Calculated properties

CaAgGaSb2 (P3m1, #156), (11-20) facet, slab thickness = 9.1 Å by PET-OMAD-S (machine-learned potential) → surface energy 0.45 J/m²
FeCo3 (P4/mmm, #123), Pt_Co (next to 12 Co), 1/24 substitution by r2SCAN meta-GGA → density of states within about 0.4 eV of the Fermi level 0.746 states/eV per atom, spin polarisation near the Fermi level -66.53 %, net spin moment of the cell 64.96 μB, largest spin moment on one atom 2.917 μB